Calculated properties

* near-interface O vacancy in the nitrided SiO2/4H-SiC system on the polar (0001) and (000-1) faces, 0.6 Å into the amorphous SiO2 from interface 2, the C face, (000-1), of 4H-SiC against nitrided SiO2, total charge 0, reaction: Si-C + H2O → Si-OH + H-C: DFT (r2SCAN) (remark: one path at one site in one model; an end point may not be fully relaxed; may include a change elsewhere in the stack; the path dips below its start; not checked against measurements) EIS − E(site⁰) − E(H2O, gas) 0.43 eV
* V_O near the interface of HfO2/SiO2 on Si0.75Ge0.25(001) pseudomorphically strained to Si, 1.2 Å into the amorphous SiO2 from interface 1, the upper (001) face of Si0.75Ge0.25 against SiO2, total charge 0, reaction: Si-Si + H2O → Si-OH + H-Si: hybrid DFT (HSE06) (remark: one path at one site in one model; may include a change elsewhere in the stack; not checked against measurements) EIS − E(site⁰) − E(H2O, gas) -0.07 eV, ETS relative to neutral site + H2O(g) 0.50 eV, final-state energy, EFS, with the bare neutral site and H2O in the gas phase as the energy zero -2.13 eV
* an O vacancy near the interface of SiO2 on Si0.75Ge0.25(001) strained to Si, 0.9 Å into the Si0.75Ge0.25 from interface 1, total charge 0, reaction: Si-Si + H2O → Si-OH + H-Si: RPBE (remark: one path at one site in one model; the bonds that change differ from those named; the reactants have a lower arrangement; not checked against measurements) EIS − E(site⁰) − E(H2O, gas) 0.57 eV
* oxygen vacancy near the a-HfO2/a-SiO2 interface (model 2), 1.2 Å into the amorphous SiO2 from interface 1, total charge 0, reaction: Si-Si + H2O → Si-OH + H-Si: DFT (r2SCAN) (remark: one path at one site in one model; not checked against measurements) EIS − E(site⁰) − E(H2O, gas) -0.34 eV, ETS relative to neutral site + H2O(g) 1.67 eV, final-state energy, EFS, with the bare neutral site and H2O in the gas phase as the energy zero -0.61 eV
* O vacancy near the Si(001)/SiO2 boundary (model no. 3), 0.9 Å into the Si from interface 1, total charge 0, reaction: Si-Si + H2O → Si-OH + H-Si: DFT (r2SCAN) (remark: one path at one site in one model; the bonds that change differ from those named; the reactants have a lower arrangement; not checked against measurements) EIS − E(site⁰) − E(H2O, gas) -0.09 eV